Simulation summary

freestanding (011)-oriented ZrO₂ thin film 8 cation layers thick, cut from the ferroelectric orthorhombic Pca2_1 phase, polar axis c, with 3 HF taken up on each face per 38 Å² cell by r²SCAN on r²SCAN+rVV10 geometries (remark: not checked against measurements; includes the effect of the field from its faces' net charge; rough, as the bare film leaves this phase) => ΔE per adsorbed HF with respect to the clean film (negative when adsorption is favored) -1.653 eV